DFT results

Formula  Symmetry  Case  Functional  Remark  Result
diamond cubic Si  -  Ir on a lattice site (IrSi), energetically preferred configuration in each charge state  r²SCAN  the spin is unsure  lowest principal value of the elastic dipole (positive if it expands the crystal) (charge -1, Fermi level at the valence band top) -7.8 eV; middle principal value of the elastic dipole (positive if it expands the crystal) (charge -1, Fermi level at the valence band top) -6.8 eV; highest principal value of the elastic dipole (positive if it expands the crystal) (charge -1, Fermi level at the valence band top) 7.6 eV
ferroelectric orthorhombic HfO2  -  Ti–vacancy defect pair (TiHf–VO), energetically preferred configuration in each charge state  HSE06  not checked against measurements  lowest principal value of the elastic dipole (positive if it expands the crystal) (charge +2, Fermi level at the valence band top) -13.9 eV; middle principal value of the elastic dipole (positive if it expands the crystal) (charge +2, Fermi level at the valence band top) -5.4 eV; highest principal value of the elastic dipole (positive if it expands the crystal) (charge +2, Fermi level at the valence band top) 1.2 eV
wurtzite GaN  P63mc  Re on Ga's site, in its lowest form at each charge  DD-r2SCAN  not checked against measurements  lowest principal value of the elastic dipole (positive if it expands the crystal) (charge +1, Fermi level at the valence band top) 1.0 eV; middle principal value of the elastic dipole (positive if it expands the crystal) (charge +1, Fermi level at the valence band top) 7.1 eV; highest principal value of the elastic dipole (positive if it expands the crystal) (charge +1, Fermi level at the valence band top) 8.6 eV
4H-CSi  -  Pt in an interstitial position (Pt_i), energetically preferred configuration in each charge state  r²SCAN  not checked against measurements  lowest principal value of the elastic dipole (positive if it expands the crystal) (charge +2, Fermi level at the valence band top) 22.2 eV; middle principal value of the elastic dipole (positive if it expands the crystal) (charge +2, Fermi level at the valence band top) 34.2 eV; highest principal value of the elastic dipole (positive if it expands the crystal) (charge +2, Fermi level at the valence band top) 35.8 eV
β-Ga2O3  C2/m  Se on O's site, in its lowest form at each charge  DD-r2SCAN  not checked against measurements  lowest principal value of the elastic dipole (positive if it expands the crystal) (charge 0) 15.4 eV; middle principal value of the elastic dipole (positive if it expands the crystal) (charge 0) 18.0 eV; highest principal value of the elastic dipole (positive if it expands the crystal) (charge 0) 24.8 eV
m-O2Zr  -  Sn incorporated on the Zr sublattice (SnZr), energetically preferred configuration in each charge state  DD-r2SCAN  not checked against measurements  lowest principal value of the elastic dipole (positive if it expands the crystal) (charge 0) -3.9 eV; middle principal value of the elastic dipole (positive if it expands the crystal) (charge 0) -1.1 eV; highest principal value of the elastic dipole (positive if it expands the crystal) (charge 0) 1.8 eV
β-N4Si3  -  B–H defect pair (B_Si–H_i), energetically preferred configuration in each charge state  r²SCAN  not checked against measurements  lowest principal value of the elastic dipole (positive if it expands the crystal) (charge 0) -10.5 eV; middle principal value of the elastic dipole (positive if it expands the crystal) (charge 0) -3.1 eV; highest principal value of the elastic dipole (positive if it expands the crystal) (charge 0) 6.1 eV
2H-AlN  -  B–B defect pair (BAl–BAl), energetically preferred configuration in each charge state  DD-r2SCAN  not checked against measurements  lowest principal value of the elastic dipole (positive if it expands the crystal) (charge +1, Fermi level at the valence band top) -28.0 eV; middle principal value of the elastic dipole (positive if it expands the crystal) (charge +1, Fermi level at the valence band top) -20.2 eV; highest principal value of the elastic dipole (positive if it expands the crystal) (charge +1, Fermi level at the valence band top) -11.9 eV